Computed values

| crystal | symmetry | system | theory | result |
|---|---|---|---|---|
| Ti2VSe3Te3 | P3m1 | lattice fixed to that of Hf2VSe3Te3 | PBE+D3(BJ) | mean nearest-neighbour distance 2.622 angstrom; Ti-site bond length averaged over the 6 nearest neighbours 2.676 angstrom |
| WMo2SnTe8 | - | two-dimensional crystal, +2.25% in-plane uniaxial strain perpendicular to the shortest lattice vector, other dimensions fixed | PBE+D3(BJ) | mean nearest-neighbour distance 2.776 angstrom; height difference Δz between the highest and lowest atoms 11.14 angstrom; distance from tin to the closest atom in its first coordination shell 2.919 angstrom; maximum first-shell Sn–neighbour separation r_max 3.497 angstrom |
| In4TeSe2S | R3m | -2.25% equibiaxial strain in (0001), other strain components zero | PBE+D3(BJ) | mean nearest-neighbour distance 2.658 angstrom; distance from selenium to the closest atom in its first coordination shell 2.643 angstrom; maximum first-shell Se–neighbour separation r_max 2.650 angstrom |
| SrZrC2I2 | Cm | +2.4% equibiaxial strain in (001), other strain components zero | PBE+D3(BJ) | mean nearest-neighbour distance 2.287 angstrom; distance from zirconium to the closest atom in its first coordination shell 2.203 angstrom; maximum first-shell Zr–neighbour separation r_max 2.696 angstrom |